Calculated properties

Calculations on Ti₃Co₄Ga in R-3m, No. 166 with r²SCAN yield a K0 of 174 GPa.

Calculations on a (132)-oriented CaZn₃ surface in Cmcm, No. 63 with r²SCAN yield a surface energy of 0.9 J m-2.

Calculations on K₂SnSe₃ in P-1, No. 2 with r2SCAN+rVV10 yield a volume per atom of 33 Å3/atom.

With r²SCAN, we obtain for MgBeSn₂P₄ in I-4, No. 82 a magnetic moment of 0.0 μB/atom.